First-principles data

| Formula | Space group | Theory | Energy of formation [eV/atom] |
|---|---|---|---|
| TiOCl2 | P6_3/mmc | HSE06+D3 | -2.00 |
| Sm2B4O9 | P-1 | DFT (r2SCAN) | -3.10 |